## hexagonal close-packed La(0001), slab thickness = 8.9 Å
rev-vdW-DF2 results
work function Φ: 3.3 eV
expt.: La (phase not stated): work function 3.3 eV (thermionic)